First-principles data

compound, space group, system, theory, density of electronic states g(E) within roughly 0.4 eV on either side of the Fermi level [states/eV per atom]
Sn4S5SeTe2, "Pm, #6", "Sb incorporated on the S sublattice (Sb_S) (site 3 of 5), 1 in 10", LDA, 0.287